1. tetragonal Nb10O19Ra5 (space group #139), (001) face: DFT (r2SCAN) work function 2.12 eV
2. ZrPt5Si (space group P4/mmm), (112) surface: DFT (r2SCAN) work function 5.21 eV
3. tetragonal GaIr2O6 (space group #136), (101) face: DFT (r2SCAN) work function 6.06 eV
4. tetragonal HfHgTa2 (space group #129), (001) face: DFT (r2SCAN) work function 4.28 eV